Computed values

Formula	Space group	Case	Theory	Median free path (heat carriers) [nm]	Median speed (heat carriers) [km/s]	Median lifetime (heat carriers) [ps]
BaSr₂(PO₄)₂	R3̄m, rhombohedral	at a temperature of 300 K	r2SCAN meta-GGA	11	2.8	3.3